| crystal | space group | method | magnetic moment [μB per atom] |
|---|---|---|---|
| ZnAl2Te4 | Pc, no. 7 | DFT-r2SCAN | 0.00 |
| AgCuZnCl4 | Pc, no. 7 | DFT-PBEsol | 0.00 |
| half-Heusler VFeSb | - | DFT-r2SCAN | 0.00 |
| LaCoNi4 | Cmmm, no. 65 | DFT-r2SCAN | 0.54 |
| Cu3PO4 | C2/c | DFT-r2SCAN | 0.00 |
| In3Te2Se2 | R-3m, no. 166 | optB86b-vdW | 0.00 |
| hexagonal BaBr2 | - | r2SCAN+rVV10 | 0.00 |
| Ac2O3 | P-3m1 | DFT-r2SCAN | 0.00 |
| Ca3Cu2Si2 | C2/m | DFT-r2SCAN | 0.00 |
| K2Cu9S6 | Cm, no. 8 | DFT-r2SCAN | 0.00 |
| BaLa4InN4 | Cmmm, no. 65 | DFT-PBE | 0.00 |
| Ruddlesden–Popper Cs2SnI2Cl2 | I4/mmm, no. 139 | vdW-DF-cx | 0.00 |